We ran r2SCAN meta-GGA on WAlSe2S2 (Cmmm) (remark: doubtful: the cell and its end members may not have kept one structure) and found that its ΔH_mix relative to WAlS4 (Cmmm) and WAlSe4 (Cmmm) is -22.71 meV atom⁻¹.
We ran SOGGA on AlS3SeW (Amm2) (remark: doubtful: the cell and its end members may not have kept one structure) and found that its ΔH_mix relative to WAlS4 (Cmmm) and WAlSe4 (Cmmm) is 9.689 meV atom⁻¹.